Co2FeAl(100) on CaZrO3(010), coincidence cell 2; r2SCAN+rVV10 (remark: this method failed a lab check: work of separation); interfacial work of separation: 2.20 J m-2
CsF(100) on a SrN6(011) substrate, coincidence cell 2; r2SCAN+rVV10 with HSE06 band edges; VBO (CsF relative to SrN6): -0.641 eV; CBO (CsF relative to SrN6): 1.79 eV